Simulation summary

When LaSbS2F2 (Pmn21, no. 31) (biaxially strained by +2.25% in the (001) plane) is calculated with DFT (PBEsol), the lowest optical phonon frequency at Γ (imaginary shown as negative) is -57.31 cm⁻¹, the orientationally averaged electronic relative permittivity εr,∞ is 7.090 and the mean long-wavelength refractive index is 2.663. When AgRhHf4 (P4/mmm, no. 123) is calculated with DFT (PBEsol), the lowest optical phonon frequency at Γ (imaginary shown as negative) is 58.00 cm⁻¹, the phonon-limited basal-plane resistivity at 300 K is 18.71 micro-ohm cm, the phonon-induced electrical resistivity in the c direction at 300 K is 44.13 micro-ohm cm, the electron-phonon coupling parameter is 0.300 and the electronic mean free path at T = 300 K is 7.953 nm. We ran DFT (PBEsol) on Y3As2Bi (P-3m1, no. 164) (biaxially strained by -1.6% in the (0001) plane) and found that its lowest optical phonon frequency at Γ (imaginary shown as negative) is 83.26 cm⁻¹. We ran GFN1-xTB (tight binding) on GeSi5C2 (Pmm2, no. 25) (+3.6% [100] uniaxial strain) and found that its lowest optical phonon frequency at Γ (imaginary shown as negative) is 103.4 cm⁻¹. We ran PET-OMAD-S (machine-learned potential) on Lu2RuP (Amm2) (remark: doubtful: it relaxed to a cell whose proportions differ from the given one's by over 8%) and found that its lowest optical phonon frequency at Γ (imaginary shown as negative) is 99.01 cm⁻¹. When Ca2Rb2H4ClF (I4/mmm, no. 139) is calculated with PET-MAD-S 1.6 (machine-learned potential), the lowest optical phonon frequency at Γ (imaginary shown as negative) is -55.12 cm⁻¹. When SrBe2As2 (P-3m1, no. 164) is calculated with DFT (r2SCAN), the lowest optical phonon frequency at Γ (imaginary shown as negative) is 83.66 cm⁻¹. We ran DFT (LDA) on Ba3SrS4 (R-3m, no. 166) and found that its lowest optical phonon frequency at Γ (imaginary shown as negative) is 60.89 cm⁻¹. When BiHgCsF6 (P312, no. 149) is calculated with DFT (r2SCAN), the lowest optical phonon frequency at Γ (imaginary shown as negative) is -36.95 cm⁻¹, the orientationally averaged electronic relative permittivity εr,∞ is 2.330, the mean long-wavelength refractive index is 1.526 and the optical birefringence (extraordinary minus ordinary) is -0.139. When Ca4AsSbO (I4mm) is calculated with DFT (r2SCAN), the lowest optical phonon frequency at Γ (imaginary shown as negative) is 90.80 cm⁻¹, the mean κ_lat (T = 300 K) is 3.567 W/m-K, the κL (⊥ c, 300 K) is 3.985 W/m-K, the c-axis phonon thermal conductivity κph at T = 300 K is 2.732 W/m-K and the directionally averaged lattice thermal conductivity at 300 K without isotope scattering is 3.598 W/m-K. We ran hybrid DFT (HSE06) on BiScS3 (R3c, no. 161) (+1.6% [1-100] uniaxial strain, lateral dimensions fixed) and found that its lowest optical phonon frequency at Γ (imaginary shown as negative) is 41.55 cm⁻¹. We ran PET-OMat-S (machine-learned potential) on In5PAs2Sb2 (C2/m, no. 12) and found that its lowest optical phonon frequency at Γ (imaginary shown as negative) is 32.52 cm⁻¹. When RuNbC (P3m1, no. 156) is calculated with DFT (PBEsol), the lowest optical phonon frequency at Γ (imaginary shown as negative) is 185.8 cm⁻¹. We ran hybrid DFT (HSE06) on ZnPt2Au (I-4m2, no. 119) (remark: doubtful: differences from other cells or methods may come from unequal k-meshes, smearings or other settings) and found that its lowest optical phonon frequency at Γ (imaginary shown as negative) is 89.78 cm⁻¹. We ran vdW-DF-cx on AgBr3 (R-3m, no. 166) (remark: doubtful: it relaxed to a cell whose proportions differ from the given one's by over 8%) and found that its lowest optical phonon frequency at Γ (imaginary shown as negative) is 53.86 cm⁻¹. We ran hybrid DFT (HSE06) on AlPt2CdBa (I-4m2, no. 119) (in the unit cell of BaCdPt2In) and found that its lowest optical phonon frequency at Γ (imaginary shown as negative) is 50.41 cm⁻¹. When silicon dioxide (SiO2) (P21/c, no. 14) (biaxially strained by -0.8% in the (001) plane) is calculated with DFT (r2SCAN), the lowest optical phonon frequency at Γ (imaginary shown as negative) is 23.68 cm⁻¹, the orientationally averaged electronic relative permittivity εr,∞ is 2.203 and the mean long-wavelength refractive index is 1.484. When unstrained SiO2 (amorphous, fused quartz) is measured, the refractive index is 1.46 (visible). When unstrained SiO2 (phase not stated) is measured, the electronic permittivity is 2.37. When Fe2SrSiP (I4mm, no. 107) is calculated with MACE-MPA-0 (machine-learned potential), the lowest optical phonon frequency at Γ (imaginary shown as negative) is 141.5 cm⁻¹. We ran PET-OMat-S (machine-learned potential) on monoclinic copper germanium sulfide (biaxially strained by +0.75% in the (001) plane) and found that its lowest optical phonon frequency at Γ (imaginary shown as negative) is 59.71 cm⁻¹. We ran hybrid DFT (HSE06) on sodium triniobate (NaNb3O8) (C2/c, no. 15) and found that its lowest optical phonon frequency at Γ (imaginary shown as negative) is 72.98 cm⁻¹. We ran DFT (PBEsol) on AgCNS (R3m, no. 160) (+0.5% [1-100] uniaxial strain) and found that its lowest optical phonon frequency at Γ (imaginary shown as negative) is 66.90 cm⁻¹, its orientationally averaged electronic relative permittivity εr,∞ is 3.801 and its mean long-wavelength refractive index is 1.950. When Ge3SeS5 (P3m1, no. 156) is calculated with rVV10, the lowest optical phonon frequency at Γ (imaginary shown as negative) is 22.77 cm⁻¹. We ran r2SCAN+D3(BJ) on beta-beryllia (biaxially strained by +4.5% in the (110) plane) and found that its lowest optical phonon frequency at Γ (imaginary shown as negative) is 200.3 cm⁻¹, its orientationally averaged electronic relative permittivity εr,∞ is 2.905 and its mean long-wavelength refractive index is 1.704. As measured, unstrained BeO (P63mc) has a refractive index of 1.724 (at 589 nm). As measured, unstrained BeO (wurtzite, P63mc) has an electronic permittivity of 2.95. We ran DFT (PBEsol) on AlK3P2 (Ibam, no. 72) ((001) in-plane biaxial strain of +2.4%, no out-of-plane cell relaxation) and found that its lowest optical phonon frequency at Γ (imaginary shown as negative) is 59.30 cm⁻¹. We ran DFT (PBEsol) on In2Pb3O5Se (P4/mmm, no. 123) and found that its lowest optical phonon frequency at Γ (imaginary shown as negative) is -156.5 cm⁻¹. We ran PET-OMat-S (machine-learned potential) on Pt4Mo (I4/m, no. 87) ((001) in-plane biaxial strain of +1%, no out-of-plane cell relaxation) and found that its lowest optical phonon frequency at Γ (imaginary shown as negative) is 101.8 cm⁻¹. When MgBeGe2P4 (I-4) (+2% biaxial strain in the (110) plane, other dimensions held) is calculated with hybrid DFT (HSE06), the lowest optical phonon frequency at Γ (imaginary shown as negative) is 130.0 cm⁻¹. When Cd2STe (Pmn21, no. 31) (at p = 2 GPa) is calculated with hybrid DFT (HSE06), the lowest optical phonon frequency at Γ (imaginary shown as negative) is 31.79 cm⁻¹. We ran DFT (PBEsol) on ZnCsSbCl6 (P312, no. 149) and found that its lowest optical phonon frequency at Γ (imaginary shown as negative) is 19.69 cm⁻¹, its orientationally averaged electronic relative permittivity εr,∞ is 3.205, its mean long-wavelength refractive index is 1.790 and its optical birefringence (extraordinary minus ordinary) is -0.210. We ran MACE-MPA-0 (machine-learned potential) on Al3Sc2Ge (R-3m, no. 166) and found that its lowest optical phonon frequency at Γ (imaginary shown as negative) is 118.8 cm⁻¹. We ran DFT (PBEsol) on InAgAu4 (C2/m, no. 12) (-0.8% [001] uniaxial strain) and found that its lowest optical phonon frequency at Γ (imaginary shown as negative) is 53.00 cm⁻¹. When InAl3Sb2P2 (P3m1) is calculated with hybrid DFT (HSE06), the lowest optical phonon frequency at Γ (imaginary shown as negative) is 43.23 cm⁻¹.